Ti5Ir6Zn (space group Immm), (001) surface, 18.5 Å film / DFT (LDA) / workfunction 4.25 eV
tetragonal intermetallic Sr4Ca3 (space group No. 139) / optB88-vdW (remark: doubtful: it includes the strain energy of another functional's geometry) / E_f 0.03 eV per atom
orthorhombic cesium rubidium gold phosphide (CsRbAuP) (space group No. 38), neutral Au vacancy, relative to the pure elements, supercell of 32 atoms / DFT-HSE06 (remark: doubtful: it includes the strain energy of another functional's geometry) / formation enthalpy 2.14 eV
orthorhombic Sc3Se2S (100) surface (space group No. 71), slab thickness = 7.5 Å / DFT-r2SCAN / mean NN distance 2.575 Å / z_max − z_min of the slab's atomic positions 5.946 Å / shortest interatomic distance 2.442 Å
Ti6Pt7Al16 (space group Fm-3m) / r²SCAN+SOC / density of states within about 0.4 eV of the Fermi energy 0.286 states/eV per atom
tetragonal intermetallic Ta5W4Zn (101) surface (space group No. 123), slab thickness = 9.5 Å / DFT-r2SCAN / density of states within about 0.2 eV of the Fermi energy 0.637 states/eV per atom
rhombohedral AgF2H (space group No. 166), neutral F vacancy, relative to the pure elements, supercell of 32 atoms / WC (remark: doubtful: it includes the strain energy of another functional's geometry) / formation enthalpy 3.70 eV
monoclinic Al3B3P4As2 (space group No. 8) / DFT-HSE06 / unit cell dimension a 18.95 Å / b 3.567 Å / lattice parameter c 6.221 Å
rhombohedral LaBaNO (11-20) surface (space group No. 160), slab thickness = 11.3 Å / r²SCAN+rVV10 / ionization energy 2.19 eV
CrB-type YGe (space group Cmcm), (100) surface, 6.4 Å film / DFT-PBEsol / workfunction 3.83 eV
hexagonal zinc molybdenum nitride (ZnMoN2) (space group No. 194), (11-20) surface, slab thickness = 4.3 Å / r²SCAN+rVV10 / conduction band minimum below the vacuum level 4.15 eV
trigonal intermetallic Co4Pd3Ni3 (space group No. 156), In replacing Pd (site 1 of 3), 16.7% In-doped / GAM / density of states within about 0.4 eV of the Fermi energy 1.123 states/eV per atom / electron spin polarization in an energy window around E_F -72.05 % / total spin moment m_s of the cell 20.21 Bohr magnetons / maximum local spin moment 2.013 Bohr magnetons
monoclinic scandium aluminum germanide (Sc2Al3Ge2) (space group No. 12), (100) surface, slab thickness = 4.8 Å / DFT-r2SCAN / workfunction 4.09 eV
Ti4RhPd (space group P4/mmm) / DFT-PBEsol (remark: without LO-TO splitting) / ω_max(Γ) 324 cm-1
Ba6Au2Al (space group Fmmm), neutral Au interstitial, 27-atom cell / r²SCAN+SOC / density of states within about 0.4 eV of the Fermi energy 0.820 states/eV per atom
InAl7As8 (space group Pmm2), neutral As vacancy (site 2 of 6), 32-atom cell / DFT-HSE06 (remark: doubtful) / calculated largest gap near E_F 0.728 eV / total spin moment m_s of the cell 1 Bohr magnetons